First-principles data

compound & system & functional & remark & result \\
\hline
COH(ads) → CO(ads) + H(ads) on the Ru(10$\bar{1}$5) surface & - & harmonic transition-state theory on optB88-vdW//rev-vdW-DF2 & the same calculation in rev-vdW-DF2 missed its lab check on barriers & lg(k$_{fwd}$/s⁻¹) at 200 °C 10.3; lg(k$_{fwd}$/s⁻¹) at 300 °C 10.7; lg(k$_{fwd}$/s⁻¹) at 400 °C 11.0; log10 k$_{b}$ (s⁻¹ per site, unit coverages) at 300 °C 1.1 \\
the reaction MoO2I2* + H* → MoO2I* + HI* on Mo(110) precovered with 10.7 H per nm² & 1.12 nm² cell & harmonic transition-state theory on optB88-vdW//rev-vdW-DF2 & the same calculation in rev-vdW-DF2 missed its lab check on clean surfaces' barriers; it may split as it lands; only an estimate, as no saddle converged; may be too fast, as any rise to the separated fragments isn't counted & log10 of the forward rate coefficient in s⁻¹ per surface site at 200 °C, for unit coverages of the reactants -11.5; log10 of the forward rate coefficient in s⁻¹ per surface site at 300 °C, for unit coverages of the reactants -7.1; log10 of the forward rate coefficient in s⁻¹ per surface site at 400 °C, for unit coverages of the reactants -4.0 \\
conversion of adsorbed RhCl(CO)$_{2}$ and adsorbed aluminum into adsorbed Rh(CO)$_{2}$ and adsorbed AlCl on Rh(111) & - & harmonic transition-state theory on optB88-vdW//rev-vdW-DF2 & the same calculation in rev-vdW-DF2 missed its lab check on barriers; the saddle is only one stage's, and another may be higher; DFT didn't follow the whole path & log10 of the forward rate coefficient in s⁻¹ per surface site at 200 °C, for unit coverages of the reactants 10.8; log10 of the forward rate coefficient in s⁻¹ per surface site at 300 °C, for unit coverages of the reactants 11.1; log10 of the forward rate coefficient in s⁻¹ per surface site at 400 °C, for unit coverages of the reactants 11.4; log10 k$_{b}$ (s⁻¹ per site, unit coverages) at 300 °C 4.4 \\
N$_{2}$H$_{4}$(ads) → NH$_{2}$NH(ads) + H(ads) on the Ir(211) surface & - & harmonic transition-state theory on optB88-vdW//rev-vdW-DF2 & the same calculation in rev-vdW-DF2 missed its lab check on barriers & lg(k$_{fwd}$/s⁻¹) at 200 °C 7.3; lg(k$_{fwd}$/s⁻¹) at 300 °C 8.3; lg(k$_{fwd}$/s⁻¹) at 400 °C 9.0; log10 k$_{b}$ (s⁻¹ per site, unit coverages) at 300 °C 3.6; log10 of the reaction probability per incident gas molecule at 300 °C 0.0 \\